First-principles data

According to DFT (LDA), A15 vanadium-gallium (spins antiparallel between neighbouring (111) planes) (remark: doubtful) has a net magnetic moment of 0.0 μB/atom.
At the DFT-PBEsol level, tetragonal Co2AlSn (space group No. 139) shows a net magnetic moment of 0.3 μB/atom.
Measurements on unstrained FeCo2Ge (L2_1, Fm-3m) find a saturation moment per atom of 1.43 μB. At the DFT-r2SCAN level, FeCo2Ge (space group P4/mmm) (-0.8% biaxial strain in the (001) plane) shows a net magnetic moment of 1.4 μB/atom.
At the DFT (LDA) level, cubic MnCuCoAl (space group No. 216) shows a net magnetic moment of 0.9 μB/atom.